Simulation summary

r²SCAN predicts that the recoil ejection of RuH from the surface of Ru(0001), with a full layer of H in fcc hollows (RuH with its shared ligands kicked outward normal to the surface, its Ru bonded to 9 surface Ru and 2 surface H atoms, its H atoms making 2 bonds to surface Ru, Ru 1.04 Å under the uppermost atom, 1.01 nm², 0 K) has an average net atomic charge (Bader) per H atom bonded to it before the recoil is applied of -0.21 e and an average net atomic charge (Bader) per Ru atom bonded to it before the recoil is applied of 0.13 e.